Calculated properties

1. Sc2TiTe4 in Cmmm, on the lattice of Sc2HfTe4: PBEsol lowest zone-center optical phonon frequency (negative if imaginary) 35.98 cm^-1